DFT results

Compound  Symmetry  Theory  Result
AgCuMnSiTe4  I-4  PET-OMat-S (machine-learned potential)  average volume per atom 29.2 Å³ per atom
NiAsS  Pmn2$_1$, no. 31  SevenNet-l3i5 (machine-learned potential)  bulk modulus B 96 GPa
VCuPd$_2$  I$\bar{4}$m2, no. 119  MACE-MPA-0 (machine-learned potential)  Hill-averaged shear modulus G$_H$ 65.81 GPa; isotropic Young's modulus in the Voigt–Reuss–Hill (VRH) scheme 174.4 GPa; C11 218.5 GPa; C12 155.1 GPa; C13 130.8 GPa; C33 228.7 GPa
Ta$_4$GeSn$_3$  P$\bar{4}$3m, no. 215  DFT-HSE06  wavenumber of the lowest-lying optical phonon at the Brillouin zone centre (negative if imaginary) -48.67 cm^-1